PBEsol on HSE06 geometries predicts that a Si vacancy defect neighboring a P substitutional on Si in 3C-carborundum (space group No. 216) (3C polytype, charge 0, spin 3/2, about Cs symmetry, nucleus: Si with 4 C at 1.84 to 1.90 Å, 1.84 Å from the atom with the most spin, mean of 2 alike) (remark: the isotropic part lacks core polarization) has a ²⁹Si isotropic hf coupling (A_xx + A_yy + A_zz)/3 of 7.36 MHz and an anisotropic ²⁹Si hyperfine constant b (A∥ = a + 2b) of 0.06 MHz.